First-principles data

We ran r²SCAN molecular dynamics on the recoil ejection of GeH from the surface of Ge(100)-(2×1) with SH- and H-capped dimer ends, the SH ends all on one side of the row (whole GeH group kicked along the outward surface normal, 3 Ge–Ge bonds to the surface, group's Ge atom 2.34 Å below the topmost atom, 1.28 nm² cell, 0 K) (remark: this method missed its lab check on differences between elements' cohesive energies; a weaker kick sends it skimming sideways, and might free it in the end) and found that its minimum recoil energy for ejection is 7.77 eV and its threshold recoil energy normalized to the frozen-atom removal energy is 1.38. We ran r²SCAN molecular dynamics on the recoil ejection of H from the surface of aminated m-HfO2(001) bearing 3.8 μ-NH2 and 3.8 μ-OH per nm² (1.06 nm² slab at 0 K, outermost H launched along the outward normal, 1 bond to substrate N) (remark: not checked against measurements) and found that its minimum recoil energy for ejection is 5.41 eV and its threshold recoil energy normalized to the frozen-atom removal energy is 1.06. When the recoil ejection of MoF from the surface of monolayer MoS2 with an areal density of 2.9 nm⁻² of F substituted on the S sublattice (MoF with its shared ligands kicked outward normal to the surface, its Mo bonded to 5 surface S atoms and its F atoms making 1 bonds to surface Mo, Mo 1.53 Å under the uppermost atom, 1.40 nm², 0 K) is calculated with r²SCAN molecular dynamics (remark: not checked against measurements; it probably has to squeeze past another atom; the threshold for a recoil of one of its atoms alone could be quite different), the minimum recoil energy for ejection is 13.9 eV and the threshold recoil energy normalized to the frozen-atom removal energy is 1.25.